Computed values

formula & case & functional & remark & intensity-weighted mean harmonic frequency [cm^-1] \\
\hline
(101) surface of α-cristobalite SiO$_2$ with 4.9 Q³ silanols/nm² & band of the antisymmetric deformation of CH3 bonded to Si (6 modes per cell) at the reacting site before the step O-SiMe3* + MgCp2 → O-Mg(C5H5)* + Si(C5H5)Me3 (earlier: SiMe3(NMe2) binds at O-H and loses NMe2 as HNMe2), cell covering 1.6 square nanometres & DFT-PBEsol & such values missed their lab check in r2SCAN+rVV10 & 1388 \\